Ir6Zn5Ga [Immm] by r²SCAN => Fermi-level DOS including spin-orbit effects 0.50 per eV per atom
HfSn$_{2}$ [No. 63] by r²SCAN => Fermi-level DOS including spin-orbit effects 0.31 per eV per atom
HfCrSb4 [Cm] by r²SCAN => Fermi-level DOS including spin-orbit effects 0.47 per eV per atom
Hf$_{3}$Ti$_{3}$CoTe$_{2}$ [No. 189] by r²SCAN => Fermi-level DOS including spin-orbit effects 0.64 per eV per atom